DFT results

Ag8 F28 Ga4 Mg3 Ta1 in P1
functional: r²SCAN
shear modulus: 22 GPa
Young's modulus: 57 GPa

As1 P1 Si1 Zn1 in I2$_{1}$2$_{1}$2$_{1}$
functional: r²SCAN
density: 4.11 g/cm³
energy above competing phases: 8 meV/atom

ordered Cd$_{0.2}$Zn$_{0.8}$S in P3m1, (10$\bar{1}$0)-oriented surface
functional: r²SCAN
surface energy: 0.45 J/m2

Nb1 O56 Si8 V15 in R3
functional: r²SCAN
bulk modulus: 66 GPa